At the r²SCAN with semicore states level, an O atom (bonded to 2 In and 2 Zn at 1.98 to 2.24 Å) in amorphous InGaZnO4 (cooled at 3 K/ps) (defect-free, quenched sample 2) (remark: such values missed their lab check; a learned potential made the glass) shows a C_Q (e²qQ/h) of ¹⁷O of -2.22 MHz.